Computed values

HCdOCl(11-20) surface (P63mc, #186), 9.1 Å thick by HSE06@PBE -> ionization potential 8.15 eV